DFT results

## (11$\bar{2}$0)-oriented C1 Hf1 N1 Zr1 surface (R3m), 4.9 Å slab
GGA-PBE results
workfunction: 3.3 eV

## Hf3CN2 (I4/mmm), neutral O interstitial, 30-atom cell
r²SCAN results
greatest distance moved by any host atom: 0.287 Å

## Mo1 O6 S3 W2 (Cmmm)
GGA-PBE results
calculated band-gap energy: 0.0 eV

## (11$\bar{2}$0)-oriented Ba1 Ca1 Ga4 P4 surface (P$\bar{3}$m1), 3.9 Å slab
r²SCAN results
remark: doubtful: it includes the strain energy of another functional's geometry
surface energy per unit area: 0.6 J m⁻²